Calculated properties

| compound | space group | system | theory | result |
|---|---|---|---|---|
| ZnLiAsO4 | I-4 | - | TASK | hole conductivity effective mass (directional harmonic mean) 3.268 m₀ |
| omega-phase Nb | - | [1-100] axis strained uniaxially by +3% | rMS-RPBEl | near-Fermi-level density of states (DOS, window half-width ≈ 0.2 eV) 0.988 states/eV per atom; mean Fermi velocity ⟨v_F⟩ 4.414 10⁵ m/s; E_strain 7.666 meV/atom; σ_uniaxial (tensile > 0) 4.721 GPa |
| TaInO4 | F-43m | - | DFT-r2SCAN | density ρ 3.387 g/cm^3; avg. NN distance r_NN 1.867 Å; a-axis length 8.902 Å; mean distance d_avg of the 4 nearest atoms from the In site 2.017 Å |
| Hf2CrN | Immm | - | DFT-PBEsol | bulk modulus B 180 GPa |
| PdAu | P-6m2 | - | DFT-HSE06 | volume 16.3 A^3/atom |
| GaBNP | P3m1 | -2.4% isotropic strain within the (0001) plane | DFT-PBEsol | hole conductivity effective mass (directional harmonic mean) 0.393 m₀; E_strain 19.02 meV/atom; mean biaxial stress (tension positive) -11.20 GPa |
| Ca3WO6 | C2/m | +1.5% uniaxial strain along [100] | PET-MAD-S 1.6+D3(BJ) (machine-learned potential) | E_strain 1.782 meV/atom; σ_uniaxial (tensile > 0) 2.939 GPa |
| Zn3CdSe3Te | Cm | +3% strain along the [001] axis, no transverse cell relaxation | DFT-HSE06 | avg. NN distance r_NN 2.556 Å; smallest first-neighbour distance of tellurium 2.635 Å; longest Te bond length in the first coordination shell 2.764 Å |